First-principles data

MgZr3Rh4 in R-3m
functional: r2SCAN
unit-cell parameter a: 4.595 Å
unit cell dimension c: 22.47 Å

L12 Pd<sub>3</sub>Ti, Cu<sub>Ti</sub>, 1 in 8
functional: r2SCAN
unit-cell parameter a: 3.892 Å
mean distance between the dopant and its 12 nearest neighbours: 2.765 Å
relative variation of the volume per atom: -0.450 %

tetragonal BiMgRb in No. 129
functional: r2SCAN
unit-cell parameter a: 4.976 Å
unit cell dimension c: 8.721 Å

orthorhombic Pb<sub>3</sub>Sr<sub>5</sub>F in No. 69, O<sub>F</sub>, 1 in 4
functional: r2SCAN
unit-cell parameter a: 12.35 Å
b: 12.36 Å
unit cell dimension c: 15.96 Å
mean distance between the dopant and its 4 nearest neighbours: 2.369 Å
relative variation of the volume per atom: 0.298 %

orthorhombic RuTaP in No. 62, Ir<sub>Ru</sub>, 1 in 8
functional: r2SCAN
unit-cell parameter a: 6.306 Å
b: 3.709 Å
unit cell dimension c: 7.173 Å
mean distance between the dopant and its 4 nearest neighbours: 2.408 Å
relative variation of the volume per atom: 0.192 %

orthorhombic LuSeO<sub>3</sub>Cl in No. 62, N<sub>O</sub> (2-fold site), 1 in 12
functional: HSE06
unit-cell parameter a: 7.379 Å
b: 6.852 Å
unit cell dimension c: 8.700 Å
mean nearest-neighbor distance d<sub>NN</sub> of the dopant site: 1.691 Å
relative variation of the volume per atom: 0.963 %

tetragonal Ni<sub>8</sub>Ir in No. 139
functional: r2SCAN
unit-cell parameter a: 7.483 Å
unit cell dimension c: 3.552 Å

monoclinic LiH<sub>3</sub>NI in No. 4
functional: r²SCAN+D3(BJ)
unit-cell parameter a: 4.515 Å
b: 5.907 Å
unit cell dimension c: 7.438 Å

tetragonal NbTiSi<sub>2</sub>As<sub>2</sub> in No. 99, Mn<sub>Ti</sub>, 1 in 4
functional: r2SCAN
unit-cell parameter a: 3.476 Å
unit cell dimension c: 7.851 Å
mean distance between the dopant and its 9 nearest neighbours: 2.638 Å
relative variation of the volume per atom: -0.726 %

TaCo3 in P63/mmc
functional: r2SCAN
unit-cell parameter a: 5.114 Å
unit cell dimension c: 4.115 Å
ρ<sub>calc</sub>: 12.74 g/cm^3
mean NN distance: 2.456 Å
shortest interatomic distance d<sub>min</sub>: 2.422 Å
observed: TaCo3 (α, Cu3Au type, Pm-3m): density 12.25 g/cm³ (X-ray density, metastable phase, X-ray diffraction)

rhombohedral Nb<sub>2</sub>Ta<sub>5</sub>C<sub>7</sub> in No. 166, B<sub>C</sub> (site 2 of 4), 4.76% B
functional: r2SCAN
unit-cell parameter a: 3.164 Å
unit cell dimension c: 54.23 Å
mean distance between the dopant and its 6 nearest neighbours: 2.246 Å
relative variation of the volume per atom: 0.389 %

tetragonal Co<sub>2</sub>VNb in No. 123, Ni<sub>Co</sub>, 1 in 16
functional: PBEsol
unit-cell parameter a: 2.781 Å
unit cell dimension c: 6.499 Å
mean distance between the dopant and its 4 nearest neighbours: 2.448 Å
relative variation of the volume per atom: 0.231 %

HgZnTe2 in Pna21
functional: HSE06
unit-cell parameter a: 7.748 Å
b: 8.967 Å
unit cell dimension c: 7.365 Å
ρ<sub>calc</sub>: 6.765 g/cm^3
mean NN distance: 2.705 Å
shortest interatomic distance d<sub>min</sub>: 2.660 Å

cubic Al<sub>3</sub>Zr, Lu<sub>Zr</sub>, 1 in 8
functional: r2SCAN
unit-cell parameter a: 4.092 Å
mean distance between the dopant and its 12 nearest neighbours: 2.904 Å
relative variation of the volume per atom: 0.694 %

SnO2, sheet
functional: r2SCAN
unit-cell parameter a: 3.196 Å
vertical height h between the lowest and highest atoms: 1.988 Å

orthorhombic RhTaSi in No. 62, Nb<sub>Ta</sub>, 1 in 8
functional: r2SCAN
unit-cell parameter a: 6.381 Å
b: 3.741 Å
unit cell dimension c: 7.293 Å
mean distance between the dopant and its 15 nearest neighbours: 2.942 Å
relative variation of the volume per atom: 0.126 %

monoclinic W<sub>3</sub>V<sub>4</sub> in No. 12
functional: PBEsol
unit-cell parameter a: 7.463 Å
b: 4.312 Å
unit cell dimension c: 6.618 Å
ρ<sub>calc</sub>: 12.70 g/cm^3
mean NN distance: 2.622 Å
average nearest-neighbor distance around V (CN = 8): 2.637 Å

FeCo2NiB4 in Pm, Al substituting for B (site 3 of 4), 1 in 16
functional: r2SCAN
unit-cell parameter a: 3.938 Å
b: 3.121 Å
unit cell dimension c: 5.146 Å
mean distance between the dopant and its 9 nearest neighbours: 2.206 Å
relative variation of the volume per atom: 3.585 %

rock-salt BaO in No. 225, Ce<sub>Ba</sub>, 12.5% Ce
functional: PBEsol
unit-cell parameter a: 5.401 Å
mean distance between the dopant and its 6 nearest neighbours: 2.423 Å
relative variation of the volume per atom: -4.747 %

tetragonal TiSrO<sub>3</sub>, Ba<sub>Ti</sub>, 1 in 8
functional: r2SCAN
unit-cell parameter a: 5.583 Å
unit cell dimension c: 8.179 Å
mean distance between the dopant and its 6 nearest neighbours: 2.345 Å
relative variation of the volume per atom: 6.959 %

ordered Hf<sub>0.75</sub>Ti<sub>0.25</sub>S<sub>0.75</sub>Se<sub>1.25</sub>, Sb<sub>Se</sub> (site 1 of 5) in a sheet, 1 in 15
functional: r2SCAN
unit-cell parameter a: 3.653 Å
b: 12.79 Å
vertical height h between the lowest and highest atoms: 3.535 Å
mean distance between the dopant and its 3 nearest neighbours: 2.875 Å
relative change in area per atom: -0.311 %

orthorhombic ordered Si<sub>0.5</sub>Ge<sub>0.25</sub>Sn<sub>0.25</sub> in No. 40, C<sub>Ge</sub>, 1 in 8
functional: r2SCAN
unit-cell parameter a: 3.959 Å
b: 11.43 Å
unit cell dimension c: 8.197 Å
mean distance between the dopant and its 4 nearest neighbours: 2.077 Å
relative variation of the volume per atom: -4.208 %

Rh2Ni3 in Immm
functional: r2SCAN
unit-cell parameter a: 2.607 Å
b: 3.604 Å
unit cell dimension c: 12.87 Å
ρ<sub>calc</sub>: 10.49 g/cm^3
mean NN distance: 2.537 Å
shortest interatomic distance d<sub>min</sub>: 2.526 Å

tetragonal CdPb<sub>3</sub>SSe<sub>3</sub> in No. 99
functional: HSE06
unit-cell parameter a: 4.266 Å
unit cell dimension c: 11.96 Å
ρ<sub>calc</sub>: 7.651 g/cm^3
mean NN distance: 2.874 Å
average nearest-neighbor distance around S (CN = 6): 2.989 Å